Q: What does r²SCAN molecular dynamics give for the recoil ejection of Ga(OH) from the surface of GaN(0001) with OH on three in four of the top Ga atoms and H2O on the rest (kick along the outward normal to the group Ga(OH) as a whole, which has 3 Ga-N bonds to the surface and whose Ga lies 2.34 Å below the highest atom, 1.05 nm² cell at 0 K) (remark: not checked against measurements)?
A: The estimated outward kinetic energy of the ejected Ga(OH) after a recoil of 11.01 eV is 0.26 eV, the estimated outward kinetic energy of the ejected Ga(OH) after a recoil of 11.35 eV is 0.90 eV and the estimated outward kinetic energy of the ejected Ga(OH) after a recoil of 13.05 eV is 3.03 eV.